Formula & Space group & System & Method & Result \\
\hline
ordered Ta$_{0.5}$Nb$_{0.5}$P$_{2}$ & Cm, no. 8 & (010) surface plane, 8.1-Å-thick slab & PET-MAD-S 1.6 (machine-learned potential) & surface energy 2.05 J/m² \\
zirconium diselenide & P2$_{1}$/c, no. 14 & N-on-Se substitution (NSe) (4-fold site), substituted fraction x = 1/16 & DFT (r2SCAN) & lattice constant a 6.498 Å; lattice constant b 6.623 Å; lattice constant c 6.611 Å; mean distance from the doped site to its 4 nearest neighbours 2.291 Å; change in volume per atom -1.849 % \\
SrPbTi2O6 & P4mm & Bi substituting for Ti (site 2 of 2), 12.5% Bi & DFT (PBE) & net spin moment of the cell 0.999 μB; largest spin moment on one atom 0.165 μB \\
ZrPtGe & F$\bar{4}$3m, no. 216 & Ta-on-Zr substitution (TaZr), substituted fraction x = 1/8 & DFT (PBE) & theoretical widest gap near the Fermi level 1.279 eV; theoretical gap between filled and empty levels 0.000 eV \\